According to r2SCAN+D4, the ordered In<sub>0.75</sub>Al<sub>0.25</sub>P(11-20) surface in R-3m, No. 166 (film thickness 9.5 Å) has an E<sub>vac</sub> − E<sub>F</sub> of 4.9 eV.
At the r2SCAN+D3(BJ)+SOC level, a La<sub>Ba</sub> center in BaPd<sub>5</sub> in P6/mmm, No. 191 (1 of 6 replaced) shows a mean density of states in a window of roughly ±0.4 eV centred on E<sub>F</sub> of 0.822 states/eV per atom.
At the HSE06+D3(BJ) level, HfZrSSe<sub>3</sub> in P3m1, No. 156 shows a calculated maximum gap around the Fermi energy of 0.971 eV and a calculated energy of the lowest unoccupied state relative to the highest occupied state of 0.971 eV.
According to r²SCAN, TiVO<sub>4</sub> in I-4m2, No. 119 has a D<sub>calc</sub> of 4.061 g cm⁻³, an average nearest-neighbor distance of 1.917 Å, a mean Ti–neighbor distance (6 nearest neighbors) of 1.951 Å and a mean V–neighbor distance (6 nearest neighbors) of 1.921 Å.
At the GGA-PBEsol level, the V<sub>2</sub>Ir<sub>3</sub>Al(110) surface in P4/mmm, No. 123 (film thickness 3.9 Å) shows an E<sub>vac</sub> − E<sub>F</sub> of 4.9 eV.
According to r2SCAN+rVV10, a sheet of MnAlTe4 in P2/m (2 layers) has an average nearest-neighbor distance of 2.711 Å, a geometric thickness (center to center of the outermost atoms) of 9.262 Å and an average layer spacing d<sub>avg</sub> of 6.075 Å.
According to r²SCAN, Mo3GeSi5 in Imm2 has a mean density of states in a window of roughly ±0.2 eV centred on E<sub>F</sub> of 0.071 states/eV per atom.
At the PET-MAD-S 1.6 (machine-learned potential) level, K2LaO6At in Fm-3m (remark: without LO-TO splitting) shows a highest phonon wavenumber at q = 0 (without LO–TO splitting) of 718 cm-1.